* Sb2Se2Te, two-dimensional crystal, biaxial in-plane strain ε = +3%: HSE06@PBE ionization potential (IP) 5.9 eV
* Ca2ZnN2 (I4/mmm), +0.8% biaxial strain in the (001) plane: DFT-PBEsol perpendicular strain ε_⊥ along the (001) normal -0.287 %
* monoclinic Zr3Si3N8 (Pm, No. 6): GLLB-SC calculated electronic band gap 3.7 eV
* cubic CaCo2Se4 (Fd-3m, No. 227): LDA (VWN) calculated electronic band gap 0.4 eV